DFT results

According to HSE06 hybrid DFT, In2GaBAlSb5 [C2] (remark: doubtful: it includes the strain energy of another functional's geometry) has a mixing enthalpy with respect to C2221 In2Ga2AlSb5 and C2221 In2B2AlSb5 of -7.700 meV per atom.